At the HSE level, orthorhombic LiTiNO (Pmmn) shows a computed largest E_g near the Fermi energy of 2.235 eV and a computed energy of the lowest unoccupied state relative to the highest occupied state of 2.235 eV.

At the r²SCAN level, the (11-20) surface of Ti2RhC (R-3m) (8.9 Å film) shows a work function Φ of 3.55 eV.